DFT results

- CdSe (R3m): Stillinger-Weber (force field) (remark: without LO-TO splitting) highest-frequency Γ mode without LO–TO splitting 260 1/cm
- TiMo4AlC2 (P-6m2): r²SCAN+SOC electronic DOS in a window of about ±0.2 eV centered on the Fermi energy 0.542 states/eV per atom
- FeIr7 (Fm-3m): HSE06 (remark: not the ground state) K0 359 GPa
- SrGaB2O6 (R-3), -0.5% (0001) biaxial strain: r2SCAN lattice strain Δd/d0 of the (0001) planes 0.674 %
- PbLaNaSeTe2 (Cmcm): DSH+SOC computed smallest valence-to-conduction band gap at the same k-point 1.622 eV
- B3AlP2Sb2 (P3m1): MACE-MPA-0 (machine-learned potential) arithmetic mean of the Voigt and Reuss shear moduli 40.13 GPa, polycrystalline Young's modulus (Hill) 105.6 GPa, second-order elastic constant C11 142.0 GPa, second-order elastic constant C12 68.87 GPa, second-order elastic constant C13 59.96 GPa, second-order elastic constant C33 208.3 GPa
- La5ScRh2Zn4 (I4mm): r2SCAN mean atomic volume 24.0 Å^3/atom
- In3Ga2As5 (Imm2), on the lattice of In3Ga2P5: HSE06 computed smallest valence-to-conduction band gap at the same k-point 1.317 eV
- CoGaGe (F-43m): SevenNet-l3i5 (machine-learned potential) lowest optical phonon frequency at Γ (imaginary shown as negative) 142.9 1/cm
- Ta3Ru (Immm): PBEsol resistivity ρ at 300 K 12.1 μΩ-cm
- TaTiN2 (Cmc21): PET-OMat-S (machine-learned potential) mean atomic volume 10.4 Å^3/atom
- Hf2TiS6 (P-3m1), -2% (0001) biaxial strain: PBEsol+DMFT largest local d moment surviving at long times in the paramagnet 0.044 μ_B, maximum equal-time d-shell moment 1.431 μ_B
- orthorhombic SnS (Pnma), -3.6% (010) biaxial strain: r2SCAN computed electronic band gap 1.19 eV [experiment: unstrained SnS (herzenbergite, Pnma): band gap = 1.1 eV (indirect)]
- ordered Hf0.5Ti0.5Au (P4mm), external pressure of 10 GPa: r²SCAN+SOC mean atomic volume 17.0 Å^3/atom
- AgFeSe2 (I-42d), in the unit cell of AgFeS2: HSE06 (remark: without LO-TO splitting) highest-frequency Γ mode without LO–TO splitting 316 1/cm
- TaTiW8 (P-1): PBEsol electronic DOS in a window of about ±0.2 eV centered on the Fermi energy 0.456 states/eV per atom